When orthorhombic ordered Sc1.5Al0.5BN3 in Amm2 is calculated with rev-vdW-DF2, the crystallographic density Dx is 3.227 g/cm^3, the average nearest-neighbour interatomic distance is 1.711 Å, the lattice parameter a is 5.379 Å, the length of lattice vector b is 2.897 Å, the length of lattice vector c is 17.66 Å and the avg. NN distance at the Sc site (3 neighbors) is 2.026 Å.
When hexagonal VCoSi (vanadium cobalt silicide) in P-62m is calculated with DFT (PBEsol), the crystallographic density Dx is 6.531 g/cm^3, the average nearest-neighbour interatomic distance is 2.334 Å, the lattice parameter a is 5.901 Å, the length of lattice vector c is 3.489 Å and the avg. NN distance at the V site (15 neighbors) is 2.734 Å.
We ran DFT (PBE) on rutile GeO2 in P42/mnm and found that its crystallographic density Dx is 5.934 g/cm^3, its average nearest-neighbour interatomic distance is 1.900 Å, its lattice parameter a is 4.489 Å, its length of lattice vector c is 2.906 Å and its avg. NN distance at the Ge site (6 neighbors) is 1.917 Å. Experiment gives it a density of 6.239 g/cm³ (tetragonal, 298 K) and a = 4.403, c = 2.866 Å (rutile).
We ran rVV10 on trigonal Ge2VSbS5 in P3m1 and found that its crystallographic density Dx is 4.154 g/cm^3, its average nearest-neighbour interatomic distance is 2.615 Å, its lattice parameter a is 3.812 Å, its length of lattice vector c is 15.20 Å and its average first-shell bond length around the S site is 2.666 Å.
When tetragonal Y2AgCuCl8 (yttrium silver copper chloride) in P-4 is calculated with DFT (PBEsol), the crystallographic density Dx is 3.363 g/cm^3, the average nearest-neighbour interatomic distance is 2.434 Å, the lattice parameter a is 6.253 Å, the length of lattice vector c is 7.990 Å and the avg. NN distance at the Y site (4 neighbors) is 2.581 Å.
We ran PBE+D3(BJ) on Al4SeS3 in P3m1 and found that its crystallographic density Dx is 2.650 g/cm^3, its average nearest-neighbour interatomic distance is 2.347 Å, its lattice parameter a is 3.591 Å, its length of lattice vector c is 15.89 Å and its avg. NN distance at the Al site (4 neighbors) is 2.402 Å.
We ran DFT (PBE) on orthorhombic ZrGeO4 in Pmn2_1 and found that its crystallographic density Dx is 5.520 g/cm^3, its average nearest-neighbour interatomic distance is 1.962 Å, its lattice parameter a is 3.122 Å, its length of lattice vector b is 9.408 Å, its length of lattice vector c is 4.668 Å and its avg. NN distance at the Zr site (6 neighbors) is 2.096 Å.
We ran DFT (PBEsol) on rock-salt ZrN in Fm-3m (-0.8% uniaxial strain along [110]) and found that its crystallographic density Dx is 7.433 g/cm^3, its average nearest-neighbour interatomic distance is 2.272 Å, its distance from nitrogen to the closest atom in its first coordination shell is 2.272 Å, its maximum first-shell bond length around nitrogen is 2.278 Å and its ⟨ε⊥⟩ is 0.239 %. Experiment gives unstrained ZrN (NaCl type, Fm-3m) a density of 7.349 g/cm³ (X-ray density).